Computed values

compound & symmetry & theory & formation energy from the elements [eV/atom] \\
\hline
AgZn$_2$AlTe$_4$ & No. 121 & PBEsol & -0.35 \\